{"formula": "surface reaction SiH2I2* → SiHI2* + H* over PtSi(011), Si-terminated, axes b < a < c, with a preadsorbed I density of 6.3 per nm²", "case": "1.58 nm² cell", "xc": "rev-vdW-DF2", "Si-H bond length in the transition state (breaking bond) [Å]": 2.07, "magnitude of the imaginary vibrational wavenumber at the saddle point, slab kept rigid [cm-1]": 221, "net QTAIM charge on the adsorbate in the transition state [e]": 0.13, "ZPE correction to the forward barrier [eV]": -0.08}
{"formula": "hydrogen transfer to the surface (Si3H8* → SiH3SiH2SiH2* + H*) on tetragonal WSi2(112) with Si termination and an initial Si adatom density of 9.6 nm⁻²", "case": "1.24 nm² cell", "xc": "rev-vdW-DF2", "Si-H bond length in the transition state (breaking bond) [Å]": 1.68, "magnitude of the imaginary vibrational wavenumber at the saddle point, slab kept rigid [cm-1]": 176, "net QTAIM charge on the adsorbate in the transition state [e]": -0.24, "ZPE correction to the forward barrier [eV]": -0.06}
{"formula": "surface reaction SiHCl3(ads) → SiCl3(ads) + H(ads) on Co/Si-terminated CoSi(100) initially covered with CH2CHCH2 at 3.4 per nm²", "case": "1.17 nm² cell", "xc": "rev-vdW-DF2", "remark": "the layer rearranges into a higher form than its reference, and a lower one may exist", "Si-H bond length in the transition state (breaking bond) [Å]": 2.57, "magnitude of the imaginary vibrational wavenumber at the saddle point, slab kept rigid [cm-1]": 348, "net QTAIM charge on the adsorbate in the transition state [e]": -0.53, "ZPE correction to the forward barrier [eV]": -0.05}
{"formula": "SiH3N(CH3)2* → SiH2N(CH3)2* + H* on Si/Ti-terminated Ti5Si3(0001)", "xc": "rev-vdW-DF2", "remark": "the program warned about an electronic state; it probably has a faster way to split", "Si-H bond length in the transition state (breaking bond) [Å]": 2.00, "magnitude of the imaginary vibrational wavenumber at the saddle point, slab kept rigid [cm-1]": 332, "net QTAIM charge on the adsorbate in the transition state [e]": -1.02, "ZPE correction to the forward barrier [eV]": -0.08}
{"formula": "Si3H8(a) → SiH3SiHSiH3(a) + H(a) on Si-terminated Mo3Si(110) predosed to a coverage of 8.9 Cl atoms/nm²", "case": "1.35 nm² cell", "xc": "rev-vdW-DF2", "remark": "the saddle has no imaginary mode on a rigid slab; the layer rearranges into a higher form than its reference, and a lower one may exist; the barrier may be too low, as DFT didn't follow the whole path; the saddle is mainly another motion than the bond's breaking", "Si-H bond length in the transition state (breaking bond) [Å]": 2.47, "net QTAIM charge on the adsorbate in the transition state [e]": -0.30, "ZPE correction to the forward barrier [eV]": 0.00}
{"formula": "SiH4* + Cl* → SiH3* + HCl* on Si-terminated tetragonal MoSi2(112) at a precoverage of 8.1 Cl/nm²", "case": "1.24 nm² cell", "xc": "rev-vdW-DF2", "remark": "the layer has a lower arrangement that the search missed; the barrier may be too high, as the path starts above the reactants' lowest state; the surface itself rearranges; the layer rearranges into a higher form than its reference, and a lower one may exist; may include a further rebuilding of the surface", "Si-H bond length in the transition state (breaking bond) [Å]": 1.82, "forming H-Cl bond distance at the TS [Å]": 1.63, "magnitude of the imaginary vibrational wavenumber at the saddle point, slab kept rigid [cm-1]": 801, "net QTAIM charge on the adsorbate in the transition state [e]": -0.19, "ZPE correction to the forward barrier [eV]": -0.09}